Simulation summary

cubic Ti6Au2ON (Fm-3m) by r²SCAN => magnitude of the spin contribution to the titanium magnetic moment in the presence of SOC 0.35 μB, total spin moment (SOC included) 3.27 μB per formula unit
triclinic Li2La3AmSb2O12 (P1) by r²SCAN => magnitude of the spin contribution to the americium magnetic moment in the presence of SOC 5.26 μB, total spin moment (SOC included) 5.84 μB per formula unit
rhombohedral AgPuCl6 (R-3) by r2SCAN+rVV10 => magnitude of the spin contribution to the plutonium magnetic moment in the presence of SOC 3.09 μB, total spin moment (SOC included) 2.86 μB per formula unit
rhombohedral K3Ac3PaS8 (R-3m) by r2SCAN+rVV10 => magnitude of the spin contribution to the protactinium magnetic moment in the presence of SOC 0.84 μB, total spin moment (SOC included) 0.93 μB per formula unit
monoclinic SrAuTeO6 (C2) by r²SCAN => magnitude of the spin contribution to the gold magnetic moment in the presence of SOC 0.32 μB
hexagonal EuPd2Pt3 (P6/mmm) by r²SCAN => magnitude of the spin contribution to the europium magnetic moment in the presence of SOC 6.62 μB
trigonal TlNiInBr6 (P312) by r2SCAN+U+rVV10 => magnitude of the spin contribution to the nickel magnetic moment in the presence of SOC 1.64 μB
rhombohedral manganese ditelluride (R-3m) by r2SCAN+rVV10 => magnitude of the spin contribution to the manganese magnetic moment in the presence of SOC 3.74 μB, magnitude of the spin contribution to the tellurium magnetic moment in the presence of SOC 0.18 μB
rhombohedral Gd6NpO12 (R-3) by r²SCAN => magnitude of the spin contribution to the gadolinium magnetic moment in the presence of SOC 6.81 μB, magnitude of the spin contribution to the neptunium magnetic moment in the presence of SOC 0.94 μB, total spin moment (SOC included) 0.94 μB per formula unit
cubic TaNbFe2 (Fm-3m) by r²SCAN => magnitude of the spin contribution to the tantalum magnetic moment in the presence of SOC 0.36 μB, magnitude of the spin contribution to the niobium magnetic moment in the presence of SOC 0.35 μB, magnitude of the spin contribution to the iron magnetic moment in the presence of SOC 1.70 μB, total spin moment (SOC included) 2.08 μB per formula unit
cubic K2NpTiO6 (Fm-3m) by r²SCAN => magnitude of the spin contribution to the neptunium magnetic moment in the presence of SOC 0.94 μB
monoclinic CsPu3F10 (Cm) by r²SCAN => magnitude of the spin contribution to the plutonium magnetic moment in the presence of SOC 4.24 μB
tetragonal ZrTaRu2 (P4/mmm) by r²SCAN => magnitude of the spin contribution to the ruthenium magnetic moment in the presence of SOC 0.22 μB, total spin moment (SOC included) 0.39 μB per formula unit
monoclinic Y3NpPu2N6 (C2/m) by r²SCAN => magnitude of the spin contribution to the neptunium magnetic moment in the presence of SOC 2.76 μB, magnitude of the spin contribution to the plutonium magnetic moment in the presence of SOC 4.00 μB
tetragonal VPd5Au4 (P4/mmm) by r²SCAN => magnitude of the spin contribution to the vanadium magnetic moment in the presence of SOC 1.64 μB
cubic K4SrPu3O12 (Im-3m) by r²SCAN => magnitude of the spin contribution to the plutonium magnetic moment in the presence of SOC 1.77 μB, total spin moment (SOC included) 5.65 μB per formula unit
trigonal ScThI6 (P-31m) by r2SCAN+rVV10 => magnitude of the spin contribution to the scandium magnetic moment in the presence of SOC 0.45 μB
trigonal Rb2Gd2TeS3 (P3m1) by r2SCAN+rVV10 => magnitude of the spin contribution to the gadolinium magnetic moment in the presence of SOC 6.95 μB
GdNiBi (F-43m) by r²SCAN => magnitude of the spin contribution to the gadolinium magnetic moment in the presence of SOC 7.03 μB
monoclinic SrCuIrO5 (C2/c) by r²SCAN => magnitude of the spin contribution to the copper magnetic moment in the presence of SOC 0.50 μB, magnitude of the spin contribution to the iridium magnetic moment in the presence of SOC 0.76 μB
B2 cerium monotelluride by r2SCAN+rVV10 => magnitude of the spin contribution to the cerium magnetic moment in the presence of SOC 1.46 μB, total spin moment (SOC included) 1.87 μB per formula unit
monoclinic Ni2Ir (Cm) by r²SCAN => magnitude of the spin contribution to the iridium magnetic moment in the presence of SOC 0.56 μB, total spin moment (SOC included) 2.16 μB per formula unit
orthorhombic Zr5FeBi2 (Pbam) by r²SCAN => magnitude of the spin contribution to the iron magnetic moment in the presence of SOC 0.81 μB, total spin moment (SOC included) 0.30 μB per formula unit
monoclinic Rb2CrPu3O12 (C2/m) by r²SCAN => magnitude of the spin contribution to the chromium magnetic moment in the presence of SOC 2.15 μB, total spin moment (SOC included) 7.71 μB per formula unit
LiAg2IrF8 (P2/m) by r2SCAN+rVV10 => magnitude of the spin contribution to the silver magnetic moment in the presence of SOC 0.27 μB
monoclinic Sr2ZnSbO6 (P21/c) by r²SCAN => magnitude of the spin contribution to the oxygen magnetic moment in the presence of SOC 0.15 μB, total spin moment (SOC included) 1.00 μB per formula unit
orthorhombic HfTi (Cmcm) by r²SCAN => magnitude of the spin contribution to the titanium magnetic moment in the presence of SOC 0.19 μB, total spin moment (SOC included) 0.16 μB per formula unit
triclinic KPu2Br8 (P-1) by r2SCAN+U => magnitude of the spin contribution to the plutonium magnetic moment in the presence of SOC 4.23 μB, total spin moment (SOC included) 8.72 μB per formula unit
Fr2CuCr4O14·2H2O (P-1) by r2SCAN+U => magnitude of the spin contribution to the copper magnetic moment in the presence of SOC 0.75 μB, total spin moment (SOC included) 1.00 μB per formula unit
TlAgUTe3 (Cmcm) by r2SCAN+rVV10 => magnitude of the spin contribution to the uranium magnetic moment in the presence of SOC 2.10 μB
orthorhombic TlCuZrF7 (Cmcm) by r²SCAN => magnitude of the spin contribution to the copper magnetic moment in the presence of SOC 0.80 μB
trigonal KTlMoCl6 (P-31c) by r2SCAN+U+rVV10 => magnitude of the spin contribution to the molybdenum magnetic moment in the presence of SOC 1.45 μB